* F-covered α-quartz SiO₂(0001) at 9.7 F nm⁻², etch step (*O)2SiF2 + Cl2(g) → (*O)SiClF2 + *OCl (Cl2 breaking the Si-O back bond), 1.44 nm² surface cell: rev-vdW-DF2//r²SCAN+rVV10 (remark: r2SCAN+rVV10 missed its lab check on barriers; a lower path may exist) barrier height measured from the adsorbed state 2.50 eV, ETS − E_separated reactants 2.34 eV, reverse barrier 0.46 eV, effective activation energy Ea,eff (largest uphill climb from any state to a later one) 2.50 eV
* hydroxylated monoclinic HfO₂(1̄11) with 2.3 terminal OH, 2.3 bridging OH and 2.3 H₂O per nm², reaction O-H* + Sn(NMe2)4 → O-Sn(NMe2)3* + HNMe2 (first ligand exchange), 1.31 nm² surface cell: RPBE//r²SCAN+rVV10 (remark: r2SCAN+rVV10 missed its lab check on barriers; a barrierless path may exist) ΔE‡ (from the adsorbed state) 0.13 eV, ETS − E(separated reactants) 1.04 eV, reverse activation barrier measured from the adsorbed final state 0.12 eV